Computed values

With PET-MAD-S 1.6 (machine-learned potential), we obtain for TaSn (Cmmm, orthorhombic) a maximum zone-centre vibrational frequency of the computational cell of 214.8 1/cm.
With PBEsol, we obtain for Cd2ZnTe3 (P3m1) (+1% biaxial strain in the (0001) plane, other dimensions held) an energy difference ΔE with respect to the unstrained lattice of 1.935 meV/atom and a mean biaxial stress (tension positive) of 0.947 GPa.
With PBEsol, we obtain for Cs2Mg2SnTe4 (C2/m, monoclinic) (remark: doubtful) a conduction-band effective mass of 0.41 m_e.
Calculations on SrMgTi2SnO8 (Cm, monoclinic) with PBEsol yield a bulk modulus B_0 of 125 GPa.